{"formula": "Bi₃Ge₃LaS₃Se₉", "sg": "R3c", "case": "temperature: 450", "xc": "r2SCAN meta-GGA", "r2SCAN-BTE phonon thermal conductivity at 450 K, maximised over all directions [W m⁻¹ K⁻¹]": 0.28, "isotope-pure κph at T = 450 K, averaged over directions (BTE, r2SCAN) [W m⁻¹ K⁻¹]": 0.27, "four-phonon (4ph) share of scattering among the phonons responsible for heat transport at 450 K from the Peierls–Boltzmann equation in r2SCAN [%]": 25.0, "r2SCAN BTE mean free path Λ50 at 50% thermal conductivity accumulation at 450 K [nm]": 4.9, "r2SCAN-BTE κl ∥ a at 450 K [W m⁻¹ K⁻¹]": 0.26, "lattice thermal conductivity along the b axis at 450 K (BTE, r2SCAN) [W m⁻¹ K⁻¹]": 0.26}
{"formula": "Be4SeO7", "sg": "F-43m", "case": "temperature: 450", "xc": "r2SCAN meta-GGA", "r2SCAN-BTE phonon thermal conductivity at 450 K, maximised over all directions [W m⁻¹ K⁻¹]": 27.47, "isotope-pure κph at T = 450 K, averaged over directions (BTE, r2SCAN) [W m⁻¹ K⁻¹]": 27.83, "four-phonon (4ph) share of scattering among the phonons responsible for heat transport at 450 K from the Peierls–Boltzmann equation in r2SCAN [%]": 8.1, "r2SCAN BTE mean free path Λ50 at 50% thermal conductivity accumulation at 450 K [nm]": 51.5, "r2SCAN-BTE κl ∥ a at 450 K [W m⁻¹ K⁻¹]": 27.47, "lattice thermal conductivity along the b axis at 450 K (BTE, r2SCAN) [W m⁻¹ K⁻¹]": 27.47}